DFT results

According to HSE, PbGeSe2 (space group Cm) (remark: doubtful: it includes the strain energy of another functional's geometry) has an E_mix (ref. GeSe and PbSe, both R-3m) of 39.01 meV atom⁻¹.